First-principles data

Compound	Symmetry	Case	Theory	Result	lab value
Zr6CoAu	#200	-	r²SCAN	maximum local magnetic moment 1.67 μ_B; μ_0M_s 0.00 T; modulus of the electron spin polarization P(EF) 0.0 %; magnetic energy difference ΔE = E_other − EFM (lowest-energy other order) -65 meV per magnetic atom	-
KLi2PS4	I-42m	-	HSE	ΔHf -1.1 eV atom⁻¹	-
NaMn2AsS	#107	-	r²SCAN	maximum local magnetic moment 3.85 μ_B; μ_0M_s 0.00 T; magnetic energy difference ΔE = E_other − EFM (lowest-energy other order) -529 meV per magnetic atom	-
Li2Ti2WOF14	#5	-	r2SCAN+rVV10	modulus of rigidity (G) 27 GPa; Young's modulus E 59 GPa	-
AsIO6	R3	-	r2SCAN+rVV10	ΔHf -0.6 eV atom⁻¹	-
HgTl2O	#166	-	HSE06+D3	average volume per atom 24 Å³ per atom	-
Be4As2Te	I-4m2	-	diffusion Monte Carlo on cohesion (with LDA's fixed nodes)	DMC atomization energy per atom 3.34 eV atom⁻¹	-
Ta5Ge4	#87	-	r²SCAN	ρ_calc 11.79 g/cm³; crystal binding energy relative to isolated atoms 6.25 eV atom⁻¹; N(EF) 0.633 per eV per atom	-
Ti3SbH2	P42/mmc	-	r²SCAN	ρ_calc 5.94 g/cm³; crystal binding energy relative to isolated atoms 4.09 eV atom⁻¹; N(EF) 0.587 per eV per atom	-
EuPt2In	#194	-	GGA-PBE	maximum local magnetic moment 6.57 μ_B; μ_0M_s 0.00 T; modulus of the electron spin polarization P(EF) 0.0 %; magnetic energy difference ΔE = E_other − EFM (lowest-energy other order) -4 meV per magnetic atom	-
CsAuBr4	#15	-	r2SCAN+rVV10	ρ_calc 5.12 g/cm³; formation energy ΔEcp relative to the most competing phases -10 meV per atom; crystal binding energy relative to isolated atoms 2.63 eV atom⁻¹	-
CoIr2S4	#227	-	r²SCAN	maximum local magnetic moment 2.18 μ_B; μ_0M_s 0.00 T; magnetic energy difference ΔE = E_other − EFM (lowest-energy other order) -71 meV per magnetic atom	-
Ca3Bi6Te2Cl8	#12	-	r2SCAN+rVV10	net magnetization 0.0 μ_B/atom	-
VCrRh6	#59	-	r²SCAN	maximum local magnetic moment 2.58 μ_B; μ_0M_s 0.00 T; modulus of the electron spin polarization P(EF) 0.0 %; magnetic energy difference ΔE = E_other − EFM (lowest-energy other order) -68 meV per magnetic atom	-
NiMo2O6	#58	-	r2SCAN+U	maximum local magnetic moment 1.67 μ_B; μ_0M_s 0.00 T; magnetic energy difference ΔE = E_other − EFM (lowest-energy other order) -28 meV per magnetic atom	-
SmPtSb	#186	-	r²SCAN	average volume per atom 24 Å³ per atom	-
Na2Mg3Cl8	#166	-	r²SCAN	average volume per atom 23 Å³ per atom	-
NaIrIn4	Fmmm	-	r²SCAN	average volume per atom 24 Å³ per atom	-
CrB-type HfAl	#63	-	r²SCAN	net magnetization 0.0 μ_B/atom	-
SiB5C	#12	-	GGA-PBE	ΔHf 0.1 eV atom⁻¹	-
HfTaSe	#129	-	r2SCAN+rVV10	ΔHf -0.9 eV atom⁻¹	-
RbMoTeF5	P-1	-	r2SCAN+U	ρ_calc 4.35 g/cm³; formation energy ΔEcp relative to the most competing phases 140 meV per atom	-
TiNb2	I4/mmm	-	GGA-PBE	ΔHf 0.0 eV atom⁻¹	-
BaTaO2F3	#129	-	r²SCAN	theoretical band gap 2.6 eV	-
ZrPdSb	#62	-	r²SCAN	net magnetization 0.0 μ_B/atom	-
LiPt2Zn	#123	-	r²SCAN	modulus of rigidity (G) 62 GPa; Young's modulus E 163 GPa	-
Zr2Cu6Be11	#166	-	r²SCAN	net magnetization 0.0 μ_B/atom	-
Sr2CrRuO6	#148	transition: Curie	r2SCAN linear response, Monte Carlo	TC (linear response) 569 K	-
mercury(II) fluoride (HgF2)	#194	-	GGA-PBE	ρ_calc 9.59 g/cm³; formation energy ΔEcp relative to the most competing phases 160 meV per atom; crystal binding energy relative to isolated atoms 2.08 eV atom⁻¹	HgF2 (Fm-3m): cohesive energy 2.25 eV per atom (heats of formation)
Ba(ClO4)2	C2/m	-	HSE	theoretical Eg (direct) 7.48 eV	-
Bi3O4Cl	#123	-	GGA-PBE	ρ_calc 8.31 g/cm³; crystal binding energy relative to isolated atoms 3.92 eV atom⁻¹	-
TbOsB2	#62	-	GGA-PBE	ρ_calc 12.20 g/cm³; formation energy ΔEcp relative to the most competing phases -5 meV per atom; N(EF) 0.44 per eV per atom	-